First-principles data

Task: estimate the r2SCAN+rVV10 result for interstitial W in Ge4Se3S [P-1] (an ordered alloy).
Answer: Bader charge of the W atom (defect charge -4) 0.62 e